Crystal  Case  Method  Remark  Result
outward C diffusion at RuAl(110) (Al/Ru termination)  1.3 × 10¹⁴ C atoms/cm², migration from the most favorable site 2.15–4.3 Å deep to the most favorable one no deeper than 2.15 Å  BEEF-vdW + harmonic transition-state theory on rescaled rev-vdW-DF2 geometries and vibrations  not checked against measurements  decimal logarithm of the rate constant k in reciprocal seconds at 200 °C -0.3; decimal logarithm of the rate constant k in reciprocal seconds at 300 °C 2.1; decimal logarithm of the rate constant k in reciprocal seconds at 400 °C 3.7
a-SiOₓ (x = 1.75, Si40O70 model)  reaction Si-Si + H2 → Si-H + H-Si of one molecule with one Si-Si bond, bond length 2.37 Å, site chosen for a low transition state and low product, attacked atom Si (3 O, 1 Si), leaving atom Si (3 O, 1 Si, at 107°, 110° and 112° to the bond)  transition-state theory on r2SCAN+rVV10  not checked against measurements; the glass is a bond-switching model; other bonds change too; may be several orders of magnitude too high; no tunnelling or back reaction  log10(k/s⁻¹) at 25 °C, with the molecule already next to the bond -31.1; log10(r/s⁻¹) for the per-bond rate r at 25 °C and an equilibrium gas pressure of 1 bar -33.7
inward migration of atomic nitrogen at the (111) surface of molybdenum  N coverage 5.8 nm⁻² (3 per cell), least strongly bound atom, lowest-energy adsorption site → lowest-energy subsurface site (depth ≤ 2.15 Å), others stay on the surface  BEEF-vdW + harmonic transition-state theory on rescaled rev-vdW-DF2 geometries and vibrations  not checked against measurements  decimal logarithm of the rate constant k in reciprocal seconds at 200 °C -15.7; decimal logarithm of the rate constant k in reciprocal seconds at 300 °C -10.8; decimal logarithm of the rate constant k in reciprocal seconds at 400 °C -7.3
non-crystalline HfSiO4  reaction Si-O + HBr → Si-Br + H-O of one molecule with one Si-O bond, single site chosen for a low-energy TS and product: bond length 1.6 Å, Si under attack bound to 4 O, departing O bound to 2 Si with a bond angle of 130°  transition-state theory on r2SCAN+rVV10  not checked against measurements; a learned potential made the glass; other bonds change too; may be several orders of magnitude too high; the search is unsure in glasses with a metal; the highest of 2 saddles; includes the molecule's move from another atom, where it may react more easily; the attacked bond doesn't fully break; a higher saddle may lie on the way; no tunnelling or back reaction  log10(k/s⁻¹) at 25 °C, with the molecule already next to the bond 9.7
7 at.% F-doped silica glass (SiOF) modeled as Si36F8O68  reaction Si-O + HBr → Si-Br + H-O of one molecule with one Si-O bond, at one 1.59 Å bond picked as typical, with the attacked Si bonded to 1 F and 3 O, and the leaving O to 2 Si at an angle of 153° to the bond  transition-state theory on r2SCAN+rVV10  not checked against measurements; the glass is a bond-switching model; may be several orders of magnitude too high; the attacked bond doesn't fully break; no tunnelling or back reaction  log10(k/s⁻¹) at 25 °C, with the molecule already next to the bond -21.3; log10(r/s⁻¹) for the per-bond rate r at 25 °C and an equilibrium gas pressure of 1 bar -25.0
non-crystalline CaMgSi2O6  reaction Mg-O + NH3 → Mg-NH2 + H-O of one molecule with one Mg-O bond, magnesium–oxygen bond of 1.99 Å taken as representative, attacked magnesium with 5 O neighbours, leaving oxygen bonded to 1 Si, 1 Mg and 1 Ca at 101° and 114° to the bond  transition-state theory on r2SCAN+rVV10  not checked against measurements; a learned potential made the glass; other bonds change too; the search is unsure in glasses with a metal; includes the molecule's move from another atom, where it may react more easily; the product is barely a minimum; no tunnelling or back reaction  log10(k/s⁻¹) at 400 °C, with the molecule already next to the bond -1.9; log10(k/s⁻¹) at 900 °C, with the molecule already next to the bond 4.2
inward diffusion of N at the Ni/Si-terminated NiSi(010) surface  axes b < a < c, 1.7 N atoms/nm², from its most stable site on the surface to that up to 2.15 Å deep  r2SCAN+rVV10 + harmonic transition-state theory on rescaled rev-vdW-DF2 geometries and vibrations  not checked against measurements; a whole plane shifted sideways, so it may depend on the slab's size  decimal logarithm of the rate constant k in reciprocal seconds at 200 °C -12.5; decimal logarithm of the rate constant k in reciprocal seconds at 300 °C -8.0; decimal logarithm of the rate constant k in reciprocal seconds at 400 °C -4.9
inward migration of atomic oxygen at the (0001) surface of ruthenium  15.7 oxygen adatoms per square nanometer (9 per cell), all left on the surface but the most weakly bound, which moves from its best buried site no deeper than 2.15 Å to its best site 2.15 to 4.3 Å deep  BEEF-vdW + harmonic transition-state theory on rescaled rev-vdW-DF2 geometries and vibrations  not checked against measurements  decimal logarithm of the rate constant k in reciprocal seconds at 200 °C -3.4; decimal logarithm of the rate constant k in reciprocal seconds at 300 °C -0.5; decimal logarithm of the rate constant k in reciprocal seconds at 400 °C 1.5
inward hopping of H at the Al termination of NiAl(100)  from the most stable adsorbed state of H to its most stable absorbed state at depth ≤ 2.15 Å, at 1.5 atoms/nm², tunneling ignored  rev-vdW-DF2 + harmonic transition-state theory  not checked against measurements  decimal logarithm of the rate constant k in reciprocal seconds at 200 °C -1.7; decimal logarithm of the rate constant k in reciprocal seconds at 300 °C 0.8; decimal logarithm of the rate constant k in reciprocal seconds at 400 °C 2.6
non-crystalline WO3  reaction W-O + HF → W-F + H-O of one molecule with one W-O bond, representative scissile bond of 1.93 Å, attacked W center 6-fold coordinated by O, departing O 2-fold by W with a bond angle of 109°  transition-state theory on r2SCAN+rVV10  not checked against measurements; a learned potential made the glass; its cells are open ones, with large voids; may be several orders of magnitude too high; the search is unsure in glasses with a metal; the attacked bond doesn't fully break; no tunnelling or back reaction  log10(k/s⁻¹) at 25 °C, with the molecule already next to the bond -1.0; log10(r/s⁻¹) for the per-bond rate r at 25 °C and an equilibrium gas pressure of 1 bar -1.0
inward diffusion of H at the Sc-terminated ScSi(010) surface  axes c < a < b, the most weakly bound atom of an adsorbed layer of 10.3 H atoms/nm² (6 per cell), with the others left on the surface, from its most stable site on the surface to that up to 2.15 Å deep, no tunneling  RPBE + harmonic transition-state theory on rescaled rev-vdW-DF2 geometries and vibrations  not checked against measurements  decimal logarithm of the rate constant k in reciprocal seconds at 200 °C 2.5; decimal logarithm of the rate constant k in reciprocal seconds at 300 °C 4.4; decimal logarithm of the rate constant k in reciprocal seconds at 400 °C 5.7
outward migration of oxygen at Rh(111)  adsorbed oxygen at 14.2 atoms per nm² (8 per cell), only the most loosely bound atom below the surface, moving from its most favorable site between 2.15 and 4.3 Å deep to the most favorable one at most 2.15 Å deep  rev-vdW-DF2 + harmonic transition-state theory  not checked against measurements  decimal logarithm of the rate constant k in reciprocal seconds at 200 °C -0.6; decimal logarithm of the rate constant k in reciprocal seconds at 300 °C 1.8; decimal logarithm of the rate constant k in reciprocal seconds at 400 °C 3.5
amorphous Ga2O3  reaction Ga-O + H2 → Ga-H + H-O of one molecule with one Ga-O bond, at one 1.92 Å bond picked as typical, with the attacked Ga bonded to 5 O, and the leaving O to 3 Ga at angles of 113° and 115° to the bond  transition-state theory on r2SCAN+rVV10  not checked against measurements; a learned potential made the glass; the search is unsure in glasses with a metal; reducing the cations instead may be far more favourable; a higher saddle may lie on the way; no tunnelling or back reaction  log10(k/s⁻¹) at 400 °C, with the molecule already next to the bond 1.6; log10(r/s⁻¹) for the per-bond rate r at 400 °C and an equilibrium gas pressure of 1 bar -10.1; log10(k/s⁻¹) at 900 °C, with the molecule already next to the bond 6.3; log10(r/s⁻¹) for the per-bond rate r at 900 °C and an equilibrium gas pressure of 1 bar -2.9
non-crystalline GeS2  reaction S-S + HCl → S-Cl + H-S of one molecule with one S-S bond, scissile homonuclear S–S bond of 2.05 Å, picked for low TS energy, attacked S bound to 1 S and 1 Ge, leaving S bound to 1 S and 1 Ge at an angle of 100° to the bond  transition-state theory on r2SCAN+rVV10  not checked against measurements; a learned potential made the glass; may be several orders of magnitude too high; the highest of 2 saddles; rough, as the saddle's unstable mode wasn't resolved; the attacked bond doesn't fully break; no tunnelling or back reaction  log10(k/s⁻¹) at 25 °C, with the molecule already next to the bond -14.7; log10(r/s⁻¹) for the per-bond rate r at 25 °C and an equilibrium gas pressure of 1 bar -19.0